Hf2WAl3 (R-3m, no. 166) was studied in DFT (r2SCAN), where its D(E) averaged from about 0.4 eV below to about 0.4 eV above EF equals 0.560 states/eV per atom, its VRH shear modulus G equals 105.8 GPa, its Young's modulus (Voigt–Reuss–Hill average) equals 258.3 GPa, its elastic tensor component C11 equals 281.3 GPa, its elastic tensor component C12 equals 82.47 GPa and its elastic tensor component C13 equals 90.85 GPa.

Ru4Co5Ir3 (C2, no. 5) was studied in MACE-MPA-0 (machine-learned potential), where its average volume per atom equals 13 Å³ per atom.